1. MgAl4Te7 (P21): HSEsol net magnetization 0.00 μB per atom
2. ThScRu4 (F-43m): r2SCAN net magnetization 0.00 μB per atom
3. NaIr2B2 (I4/mmm): r2SCAN net magnetization 0.00 μB per atom
4. Ca7(CN2)3F8 (P21/m): r2SCANh net magnetization 0.00 μB per atom